DFT results

Within DFT-r2SCAN, Cr_Al at the Σ3 (111)[1-10] STGB in CsCl-type RhAl (one solute atom per 0.61 nm²) (remark: not checked against measurements) is found to have an E_seg at the most stable segregation site, relative to a substitutional site in bulk RhAl (negative if bound) of 0.03 eV.